α-cristobalite SiO2(101) with a single-silanol density of 4.9 nm⁻², band of the antisymmetric Si-C stretch of CH3 bonded to Si (mixed with the rock of CH3 bonded to Si; skeletal bend at Si bonded to two C and two O; one mode per cell) at the reacting site after the step O-H* + SiMe3(OEt) → O-SiMe2(OEt)* + CH4, 1.6 nm² surface cell by rev-vdW-DF2 (remark: not checked against measurements; the product may have lower forms) → per-cell infrared absorption intensity for light polarized normal to the surface 1.6 km/mol
Si(001)-2×1 with adsorbed H on all spectator sites, band of the bend of GeH bonded to Ge and two Si (2 modes per cell) at the reacting site before the step Br* + H* → HBr(g) (at the two atoms of one dimer (Ge-Br and Ge-H)), 2.4 nm² surface cell by r²SCAN+rVV10 (remark: not checked against measurements) → per-cell infrared absorption intensity for light polarized normal to the surface 0.1 km/mol
hydroxylated (001) face of monoclinic-phase HfO2 with bridge-bonded OH at an areal density of 7.6 nm⁻², band of the Mo-O stretch of O bonded to Hf and Mo (one mode per cell) at the reacting site before the step O-H* + O-MoO2Cl* → (O)2MoO2* + HCl (earlier: MoO2Cl2 binds at O-H and loses Cl as HCl), 1.1 nm² surface cell by DFT-PBEsol (remark: not checked against measurements; rough, from few k-points) → I_IR per cell (in-plane, x + y) 350 km/mol
Ru(0001), with a quarter layer of O in hcp hollows (2×2), band of the antisymmetric C-H stretch of CH3 bonded to N (the highest in wavenumber of 3 such; 9 modes per cell) at the reacting site after the step Hf(NMe2)4 → Hf(NMe2)3* + NMe2*, 1.0 nm² surface cell by rev-vdW-DF2 (remark: not checked against measurements; the product may have lower forms) → per-cell infrared absorption intensity for light polarized normal to the surface 10 km/mol
pristine Ir(111), band of the antisymmetric deformation of CH3 bonded to Pt (6 modes per cell) at the reacting site after the step Pt(MeCp)Me3 → C9H15Pt* + H* (Pt(MeCp)Me3 dissociates at a C-H bond of the ring's methyl), 1.0 nm² surface cell by r²SCAN+rVV10 (remark: not checked against measurements; the product may have lower forms) → per-cell infrared absorption intensity for light polarized normal to the surface 6.6 km/mol
bare AlN(10-10), band of the antisymmetric N-C stretch of CH3 bonded to N (mixed with the rock of CH3 bonded to N; the 3rd highest in wavenumber of 3 such; 2 modes per cell) at the reacting site after the step Hf(NMe2)4 → Hf(NMe2)3* + NMe2*, 0.9 nm² cell by rev-vdW-DF2 (remark: not checked against measurements; the product may have lower forms) → per-cell infrared absorption intensity for light polarized normal to the surface 0.1 km/mol
clean InP(110) slab, band of the umbrella of CH3 bonded to N (mixed with the antisymmetric deformation of CH3 bonded to Si; 2 modes per cell) at the reacting site after the step SiMe3(NMe2) → SiMe3* + NMe2*, 1.5 nm² surface cell by DFT-PBEsol (remark: not checked against measurements; the product may have lower forms) → per-cell infrared absorption intensity for light polarized normal to the surface 3.7 km/mol
β-Si3N4(0001) with 6.0 NH2/nm² and 6.0 NH/nm², band of the rock of NH2 bonded to Si (mixed with the Si-N stretch of NH2 bonded to Si; the higher in wavenumber of 2 such; 4 modes per cell) at the reacting site after the step N-MoF5* + NH3 → N-MoF4(NH2)* + HF (earlier: MoF6 binds at N-H and loses F as HF; one surface proton had also moved), 1.5 nm² surface cell by rev-vdW-DF2 (remark: not checked against measurements; the product may have lower forms; less sure, as it couples to atoms that were held) → per-cell infrared absorption intensity for light polarized normal to the surface 33 km/mol